Calculated properties

According to r2SCAN meta-GGA, the As(Te) defect (6-fold site) in ZrIn₃Y₃Te₈ (space group R3̄m) (doped with 12.5% arsenic) has a lattice parameter along the a axis of 8.594 Å, a lattice constant c of 23.05 Å, an average of the 6 shortest interatomic distances from the doping site of 2.979 Å and a relative change in volume per atom of -6.165 %.